Simulation summary

Compound  Case  Functional  Remark  Segregation energy from the ninth atomic layer to the top atomic layer (negative if favourable) [eV]  Segregation energy from the ninth atomic layer to the second atomic layer (negative if favourable) [eV]  Segregation energy from the ninth atomic layer to the third atomic layer (between the dimer rows) (negative if favourable) [eV]  Segregation energy from the ninth atomic layer to the third atomic layer (under a dimer row) (negative if favourable) [eV]  Segregation energy from the ninth atomic layer to the fourth atomic layer (between the dimer rows) (negative if favourable) [eV]  Segregation energy from the ninth atomic layer to the fourth atomic layer (under a dimer row) (negative if favourable) [eV]
chlorine-passivated germanium (001) surface with 2×1 periodicity  neutral In atom on Ge's site, surface cell area 1.28 nm²  rev-vdW-DF2//r2SCAN+rVV10  r2SCAN+rVV10 missed its lab check  -0.55  -0.07  -0.27  0.16  -0.16  0.15